DFT results

formula & symmetry & theory & RPA correction to the DFT formation energy [eV/atom] \\
\hline
spinel zinc aluminum sulfide & - & derived from our DFT code (r2SCAN) and from the RPA on formation and cohesion (on r2SCAN's orbitals) & -0.10 \\
indium monobismuthide & P4/nmm, no. 129 & derived from ABINIT (r2SCAN) and from the RPA on formation and cohesion (on r2SCAN's orbitals) & 0.04 \\
InMo3F12 & R-3, no. 148 & derived from VASP (r2SCAN) and from the RPA on formation and cohesion (on r2SCAN's orbitals) & 0.24 \\